[HSE06] BaSrNi2S6 in P-6m2, 1 + 1 superlattice: volume = 21.0 Å³/atom